DFT results

1. the reaction Mo(NH3)Cl2* → Mo(NH3)Cl* + Cl* on Mo/N-terminated β-Mo2N(001): RPBE//rev-vdW-DF2 (remark: this method puts whole depositions too far uphill) ΔE_r (each adsorbed species calculated separately) 0.47 eV
2. amorphous In2O3 with one O atom replaced by N, charge 0, with N bonded to In at 2.10 Å, In at 2.16 Å, In at 2.17 Å: DFT (r2SCAN) (remark: a learned potential made the glass) net atomic charge of that N from Bader analysis -1.14 e
3. diamond cubic Si (#227), N in an interstitial position (N_i), neutral, 1 unpaired electron, 1e20 defects/cm³: PBEsol (partly with r2SCAN force constants) + T-matrix and Boltzmann transport (remark: the same calculation in r2SCAN missed its lab check; leaves out scattering by the defect's spin or reorientation; from a small supercell, whose images affect the defect strongly) avg. phonon-defect scattering rate (ΔIFC only, f = 1 THz) 0.097 ns⁻¹, avg. phonon-defect scattering rate (ΔIFC only, f = 1.5 THz) 0.68 ns⁻¹, avg. phonon-defect scattering rate (ΔIFC only, f = 2 THz) 6.8 ns⁻¹, avg. phonon-defect scattering rate (ΔIFC only, f = 3 THz) 69 ns⁻¹, avg. phonon-defect scattering rate (ΔIFC only, f = 4 THz) 95 ns⁻¹, avg. phonon-defect scattering rate (ΔIFC only, f = 6 THz) 99 ns⁻¹
4. Mo(110)-(2×1)-O (θ = 1/2, 3-fold hollow sites), Si atom (in Cl2HSi; bonded to H and 2 Cl, and to O of the surface) of reacted SiHCl3 (split into Cl2HSi (on O) and Cl (on Mo)), coverage 0.89 per nm²: r2SCAN on r2SCAN+rVV10 geometries (remark: other products may be lower) ground-state q_Bader(Si) 2.90 e, Bader charge of Si with the core hole (hole charge included) 2.37 e, number of electrons gained by the adsorbate on core-hole formation from Bader analysis, which overestimates the charge transfer 0.59
5. H2 adsorbed on the Rh(111) surface: optB88-vdW//rev-vdW-DF2 (remark: the same calculation in rev-vdW-DF2 missed its lab check) ΔE_ads (negative for stable adsorption) -0.39 eV
6. dissociative attachment process e + AsF2 → F⁻ + AsF in the gas phase: CCSD(T)//ωB97X-D3(BJ) (remark: not checked against measurements) thermochemical onset at 0 K 1.20 eV
7. densified amorphous SiO2, one Kr atom, at one cell's bottleneck, in a ring of 9 Si and 9 O atoms, centred 2.16 Å from the nearest atom of the undisturbed glass, closest contact Kr to O 2.62 Å, at the transition state: r2SCAN+rVV10 (remark: the glass is a bond-switching model) rigid-host harmonic ω_max of the guest 230 cm-1, 2nd highest harmonic normal-mode frequency of the gas species with the glass network fixed 150 cm-1
8. amorphous InGaZnO4 generated with a cooling rate of 270 K/ps, O atom (bonded to 3 In and 1 Zn; 2.56 Å from the defect) at an O vacancy holding one H (charge -1; as H on metal; the missing O was bonded to 2 In and 1 Ga; nearest metals Zn at 1.5 Å, In at 1.9 Å, Zn at 2.1 Å, Zn at 2.6 Å and Ga at 3.0 Å): LAK on r2SCAN geometries (remark: such values missed their lab check; a learned potential made the glass; metals trap two of the electrons, and in HSE06 such forms are almost never as stable as charge +1; includes a lasting rearrangement of the glass) NQCC C_Q for ¹⁷O 1.41 MHz